First-principles data

SnSSe (P2/m, monoclinic), sheet, 1 layer thick
functional: rev-vdW-DF2
electron affinity: 5.46 eV

HgZn2S3 (R3m), (11-20) surface, 5.8 Å film
functional: r2SCAN meta-GGA
electron affinity: 3.93 eV

Pb4SnSeTe4(11-20) surface (R-3m, rhombohedral), 9.0 Å thick
functional: HSE06 hybrid DFT
electron affinity: 3.62 eV

BiAsSe (Pnma), (110) surface, 5.2 Å film
functional: mBEEF
electron affinity: 3.43 eV